With r²SCAN, we obtain for LaTeO3F (P-1, no. 2) ([100] axis strained by +1%, remaining dimensions unchanged) a static dielectric constant ε0 of 8.8.
Calculations on Cu3VS3Te (R3m) with LDA+U yield a static dielectric constant ε0 of 8.3.
Calculations on CsK2I3 (P-3m1, no. 164) with PBEsol yield a static dielectric constant ε0 of 5.5.
With r2SCAN+D3(BJ)-ATM, we obtain for AlN (Fm-3m) (-1.2% biaxial strain in the (001) plane) a static dielectric constant ε0 of 16.9. Measurements on unstrained AlN (P63mc) find a static permittivity of 9 (approximate).
Calculations on Rb2PdF2Cl2 (Pmm2, no. 25) with r²SCAN yield a static dielectric constant ε0 of 4.8.
With r²SCAN, we obtain for CaBiAsO6 (P312) (-1% biaxial strain in the (11-20) plane) a static dielectric constant ε0 of 11.2.
Calculations on Rb2K2AuICl2 (P2/m, no. 10) with r²SCAN yield a static dielectric constant ε0 of 5.9.
With PBEsol, we obtain for Y2WN4 (Fddd, no. 70) (remark: doubtful) a static dielectric constant ε0 of 18.4.